First-principles data

[r2SCAN] V5Mn4Fe2 (R-3m): calculated density = 6.83 g/cm3, E_compound − E_competing phases = 22 meV atom⁻¹, cohesive energy of the solid = 4.33 eV atom⁻¹, N(EF) = 0.21 per eV per atom